Calculated properties

Compound & Case & Method & Remark & ALD window upper limit (scan range 50–400 °C) [°C] \\
\hline
Pt thermal ALD on Pt(111) with Pt(acac)2 as precursor, O2 as first co-reactant and H2 as second co-reactant & doses: 10 Pa for 2 s then 100 Pa for 10 s then 100 Pa for 10 s, with 5 s purges, acac: acetylacetonate & a mean-field microkinetic model on optB88-vdW//rev-vdW-DF2 (worse than guessing on published processes) & this model missed its lab check; the model has no sink for the precursor's carbon, so any that stays limits growth; no sign that the precursor is stable & 350 \\
Rh thermal ALD on Rh(211) with Rh(acac)(COD) as the precursor and HCOOH as the co-reactant & doses: 10 Pa for 2 s then 100 Pa for 10 s, with 5 s purges, acac: acetylacetonate, cod: 1,5-cyclooctadiene & a mean-field microkinetic model on rev-vdW-DF2 (worse than guessing on published processes) & this model missed its lab check; every site acts as a step edge in the model; the precursor already loosens a ligand as it lands; the model has no sink for the precursor's carbon, so any that stays limits growth; no sign that the precursor is stable; the precursor may go on decomposing, so the real window may end far lower; the film may be impure & 400 \\
thermal ALD of IrSi on Si-terminated IrSi(011) (axes b < a < c) from IrCp(CO)2, then Si2Cl6, then H2 & doses: 10 Pa for 2 s then 100 Pa for 10 s then 100 Pa for 10 s, with 5 s purges & a mean-field microkinetic model on r2SCAN+rVV10//rev-vdW-DF2 (worse than guessing on published processes) & this model missed its lab check; growth from the precursor alone may be false; the precursor already loosens a ligand as it lands; the model has no sink for the precursor's carbon, so any that stays limits growth; no sign that the precursor is stable & 350 \\
Ir(hfac)(CO)2/H2O thermal ALD process for Ir on Ir(211) & doses: 10 Pa for 2 s then 100 Pa for 10 s, with 5 s purges, hfac: hexafluoroacetylacetonate & a mean-field microkinetic model on r2SCAN+rVV10//rev-vdW-DF2 (worse than guessing on published processes) & this model missed its lab check; every site acts as a step edge in the model; the precursor already loosens a ligand as it lands; the model has no sink for the precursor's carbon, so any that stays limits growth; no sign that the precursor is stable & 400 \\
CoCl2(TMEDA)/SiH2I2 thermal ALD process for CoSi2 on CoSi2(110) with mixed Co/Si termination & doses: 10 Pa for 2 s then 100 Pa for 10 s, with 5 s purges, tmeda: tetramethylethylenediamine & a mean-field microkinetic model on rev-vdW-DF2 (worse than guessing on published processes) & this model missed its lab check; growth from the precursor alone may be false; the model has no sink for the precursor's carbon, so any that stays limits growth; no sign that the precursor is stable; some by-products' volatility is assumed; by-products leave only because the model's crowding weakens their binding; a dose's limit may be the assumed depth at some temperatures & 325 \\
Ru thermal ALD on Ru(10-11) with Ru(acac)3 as precursor, O2 as first co-reactant and H2 as second co-reactant & doses: 10 Pa for 2 s then 100 Pa for 10 s then 100 Pa for 10 s, with 5 s purges, acac: acetylacetonate & a mean-field microkinetic model on rev-vdW-DF2 (worse than guessing on published processes) & this model missed its lab check; the precursor already loosens a ligand as it lands; the model has no sink for the precursor's carbon, so any that stays limits growth; no sign that the precursor is stable; saturation is unsure, as dense layers rebuild the surface; the precursor may go on decomposing, so the real window may end far lower; the film may be impure & 400 \\
thermal ALD of W on W(110) from WH2Cp2, then H2O2 & doses: 10 Pa for 2 s then 100 Pa for 10 s, with 5 s purges & a mean-field microkinetic model on RPBE//rev-vdW-DF2 (worse than guessing on published processes) & this model missed its lab check; the precursor already loosens a ligand as it lands; the model has no sink for the precursor's carbon, so any that stays limits growth; no sign that the precursor is stable; saturation is unsure, as dense layers rebuild the surface & 400 \\
thermal ALD of Co on Co(0001) from CoCp(CO)2, then O3 & doses: 10 Pa for 2 s then 100 Pa for 10 s, with 5 s purges & a mean-field microkinetic model on r2SCAN+rVV10//rev-vdW-DF2 (worse than guessing on published processes) & this model missed its lab check; the growth of metal is probably false, as such processes give oxides; the model has no sink for the precursor's carbon, so any that stays limits growth; no sign that the precursor is stable & 400 \\